First-principles data

We ran SevenNet-l3i5 (machine-learned potential) on MgCuP (Pnma) (+1% biaxial strain in the (100) plane) and found that its energy relative to the unstrained cell is 1.582 meV/atom and its mean in-plane stress, positive in tension is 1.666 GPa. We ran PET-MAD-S 1.6 (machine-learned potential) on calcite-type GaBO3 (R-3c) (-2.4% biaxial strain in the (0001) plane) and found that its energy relative to the unstrained cell is 16.84 meV/atom and its mean in-plane stress, positive in tension is -13.53 GPa.